DFT results

LAK on r²SCAN geometries gives an O atom (bonded to 2 In and 1 Ga; 2.67 Å from the defect) at an O vacancy holding one H (charge +1; as H on metal; the missing O was bonded to 1 In, 2 Ga and 1 Zn; nearest metals Ga at 1.8 Å, Zn at 2.1 Å, In at 2.3 Å, Ga at 2.3 Å and Ga at 3.4 Å) in amorphous-phase InGaZnO4 (remark: such values missed their lab check; a learned potential made the glass) a ¹⁷O quadrupolar coupling constant C_Q of 4.77 MHz.